HSE predicts that Sc on Hf's site next to Ti on Hf's site in HfO2 (space group Pca21) (charge 0, spin 1/2, about C1 symmetry) (remark: a lower, rearranged state exists; the electron may be partly the host's own) has a spin population summed over all Hf atoms of -0.01 electrons, a spin population summed over all O atoms of 1.05 electrons, a spin population summed over all Sc atoms of -0.01 electrons and a spin population summed over all Ti atoms of -0.03 electrons.